First-principles data

Crystal; Space group; System; Method; Remark; E_b of the most loosely bound Na atom [eV]; Voltage to remove the most loosely bound sodium atom [V]; Volume occupied by the most loosely bound sodium atom [Å3]; Change in total magnetic moment of the cell on removing one Na atom [μ_B]
CaMo4Na3O16Tb; P-1; element: Na; r2SCAN; 4f moments left out; 5.78; 5.78; -0.3; 1